First-principles data

At the HSE06 hybrid DFT level, the O-N pair (ON–NB) in hexagonal boron nitride (at the measured lattice, charge 0, spin 1/2, about Cs symmetry, nucleus: B with 1 O at 1.37 Å and 2 N at 1.43 to 1.45 Å, 2.9 Å from the atom with the most spin, mean of 2 alike) (remark: in a test radical the isotropic part was over 25% off the all-electron value) shows a smallest-magnitude principal value of the ¹¹B hyperfine tensor of -0.57 MHz, a middle ¹¹B hyperfine tensor eigenvalue (ordered by magnitude) of -1.05 MHz, a largest-magnitude principal value of A(¹¹B) of 1.24 MHz and a part of the ¹¹B hyperfine constant a_iso due to core-electron spin polarization of -0.30 MHz.